DFT results

Within r2SCAN, BaSrLa2Ir (P4/mmm) is found to have a mean Bader basin volume (Ba) of 44.9 Å³, a mean Bader basin volume (Sr) of 26.0 Å³, a mean Bader basin volume (La) of 44.1 Å³ and a mean Bader basin volume (Ir) of 44.8 Å³.
FrH2 (C2/m) was studied in r²SCAN+rVV10, where its mean Bader basin volume (Fr) equals 45.7 Å³ and its mean Bader basin volume (H) equals 14.2 Å³.